DFT results

According to r²SCAN, Sc₃ZnO in Pm3̄m has a crystal density of 4.36 g/cc, an E_hull (compound itself excluded from the hull) of -52 meV/atom and a DOS(EF) of 0.42 per eV per atom.

According to r²SCAN+rVV10, Y₃InO₆ in Ia3̄ has a bulk modulus of 154 GPa.

According to r²SCAN+U, double perovskite Ca₂FeWO₆ in P2₁/c has a crystal density of 5.85 g/cc and an E_hull (compound itself excluded from the hull) of -13 meV/atom.

At the HSE06 level, Cd₂BeTe₃ in Cmc2₁ shows a calculated Eg of 2.25 eV.

At the r²SCAN level, Ni₂Zn₃Ge in Fd3̄m shows a product λ⟨ω²⟩ of EPC constant and mean square phonon frequency in r2SCAN, with any SOC correction of 101 meV² and an ω_log of 14.4 meV.

Experimentally, CaTeO3 (phase not stated) has a formation enthalpy of -1123 kJ/mol. At the r²SCAN level, CaTeO₃ in R3̄ shows a ΔHf of -2.10 eV/atom.

According to HSE06, ordered PbTe₀.₅S₀.₅ in R3̄m has a calculated Eg of 0.98 eV.

At the r²SCAN+rVV10 level, ZnSnSbP in I2₁2₁2₁ shows a crystal density of 5.28 g/cc, an E_hull (compound itself excluded from the hull) of 56 meV/atom and an atomisation energy per atom of 2.97 eV/atom.

At the G₀W₀@r²SCAN level, Sc₂Mo in P4/nmm shows an inelastic lifetime τ of 2 eV electrons in the G0W0 approximation of 3.6 fs, an electron λ_inel (2 eV, G₀W₀) of 0.8 nm, an electron λ_inel (5 eV, G₀W₀) of 0.3 nm, a G0W0 hole lifetime at 2 eV of 3.1 fs and an inelastic scattering length of holes at 2 eV in the G0W0 approximation of 0.8 nm.

At the the bands' velocities (r²SCAN, with PBEsol's spin-orbit correction) level, Ta4NbGe3 in I4/mcm (spin-orbit: if heavy) shows a plasma frequency ωp (r²SCAN, with any spin-orbit correction) of 3.58 eV.

At the r²SCAN level, Mg₂InAsN₄ in Pmn2₁ shows a κL along a at 300 K (BTE, r2SCAN) of 40.11 W/mK, a lattice thermal conductivity along the b axis at 300 K (BTE, r2SCAN) of 30.67 W/mK, a r2SCAN BTE lattice thermal conductivity along c at 300 K of 40.34 W/mK, a κ-weighted median phonon MFP (r2SCAN, BTE, 300 K) of 433.4 nm, an average LTC at 300 K excluding isotope scattering, from r2SCAN Boltzmann transport calculations of 37.60 W/mK and a relative weight of four-phonon processes in the scattering of heat-conducting phonons at 300 K (r2SCAN Boltzmann transport) of 2.3 %.

According to PBEsol, TbSnO₃Cl in C2/m has a Hubbard-I promotion energy of an f electron into empty conduction states of 4.6 eV.

According to r²SCAN, a (202̄1) slab of C40 TaSi₂ has a surface energy σ of 2.32 J/m^2.

According to derived from Eliashberg theory (on r²SCAN's linear response, with PBEsol's spin-orbit correction), LaPd₄Sn₁₂ in Im3̄ has a Jd (clean limit) of 8.62 MA/cm².

According to PBEsol against the same mixture relaxed again, Zr₄FeN₂ in Cmcm (compare: mixture) has a PBEsol decomposition energy ΔE_decomp (compound minus competing-phase mixture) of 13 meV/atom.

According to r²SCAN, Sc2SeO6 in P212121 has a crystal density of 4.58 g/cc, an E_hull (compound itself excluded from the hull) of 40 meV/atom and an atomisation energy per atom of 5.50 eV/atom.